Task: estimate the scalar-relativistic r²SCAN result for an isolated pair of neutral Be and Sn atoms (lowest electronic state found, relative to the separate atoms) (remark: not checked against measurements).
Answer: interatomic potential at 1.5 Å 6.005 eV, interatomic potential at 1.6 Å 3.539 eV, interatomic potential at 1.8 Å 0.508 eV, interatomic potential at 2 Å -0.904 eV and interatomic potential at 2.2 Å -1.425 eV

Task: estimate the transition-state theory on rev-vdW-DF2//r²SCAN+rVV10 result for the reaction HfCp(NMe2)3 → C11H22HfN3* + H* (by C-H scission; HfCp(NMe2)3 = (cyclopentadienyl)tris(dimethylamido)hafnium) at a full inhibitor layer of HCOOH (bound by HCOOH → CHO2* + ½ H2; 7.4 per nm²), less one molecule per cell, on W(110) (clean surface) (10 Pa gas pressure, 1.48 nm² cell) (remark: not checked against measurements; a product has no bond to the surface, and might desorb; with estimated vibrations).
Answer: log10 k_r (reverse reaction, k_r in s⁻¹) at 250 °C 10.9

Task: estimate the r²SCAN+rVV10 result for a full inhibitor layer of butanethiol (bound by BuSH → C4H9S* + ½ H2) on Cu(110) (clean surface) (1.08 nm² slab cell, inhibitor loading 5.6 molecules/nm²).
Answer: mean sulfur-copper bond length to the surface 2.29 Å, mean Bader (QTAIM) charge of a molecule's largest adsorbed fragment -0.40 e and change in the cell's dipole moment from the uninhibited surface (positive if its positive end points outward) 0.63 e Å

Task: estimate the r²SCAN+rVV10 result for one adsorbed Co atom on the bare (110) surface of GaAs (remark: it lies within the top layers, so is no ordinary adatom).
Answer: d_min(adatom–Ga) at the lowest-energy adsorption site 2.35 Å, h_ad at the global-minimum site (zero at the clean surface's outermost atom) -0.84 Å, Bader charge in the ground-state adsorption site 0.18 e and abs(m_s) of the adatom from Hirshfeld partitioning, lowest-energy adsorption site 1.34 Bohr magnetons

Q: What does ωB97M-V//ωB97X-D3(BJ) give for gaseous WH2Cl (name: chlorodihydridotungsten)?
A: The tungsten 5d content of the orbital vacated by vertical electron removal is 80 %, the chlorine 3p content of the orbital vacated by vertical electron removal is 15 % and the root-mean-square orbital radius r_rms of the electron removed by vertical ionization is 1.5 Å.

Task: estimate the r²SCAN+rVV10 result for the band of the torsion of OH bonded to Si (mixed with the motion of the slab's own bonds; skeletal bend at Si bonded to four O; 5 modes per cell) on α-quartz SiO2(10-10) with 7.6 vicinal silanols per nm² (simulation cell of 1.3 nm²) (remark: such values missed their lab check in r2SCAN+rVV10; less sure, as it couples to atoms that were held).
Answer: intensity-weighted average harmonic wavenumber 790 cm-1

Q: What does ωB97X-D3(BJ) give for the SiH2Cl + HCl abstraction channel of the gas-phase H + SiH2Cl2 reaction?
A: The R_Si–Cl (reacting bond in reactant 1) is 2.04 Å, the MBO(Si–Cl) for the reacting bond in the first reactant is 1.18 and the Si partial charge in the first reactant (Hirshfeld scheme) is 0.35 e.

Q: What does rev-vdW-DF2 give for the dissociation of adsorbed CH3CHCH into adsorbed CH3CCH and H on the Co/Si-terminated CoSi2(110) surface (remark: this method missed its lab check)?
A: The energy barrier for the surface reaction from the adsorbed initial state is 0.77 eV.